Computed values

Within HSE06@PBE, NaLiNb2O6 (space group R3) (-2.4% uniaxial strain along [0001], other dimensions held) is found to have a theoretical electronic band gap of 5.21 eV. Zn₅S₂Se₂Te (space group R3m) was studied in GGA-PBEsol, where its length of lattice vector a equals 3.969 angstrom, its c equals 48.76 angstrom, its density equals 5.066 g/cc, its average nearest-neighbor distance equals 2.395 angstrom, its minimum first-shell distance around Se equals 2.419 angstrom and its distance from Se to its farthest first-shell neighbor equals 2.445 angstrom.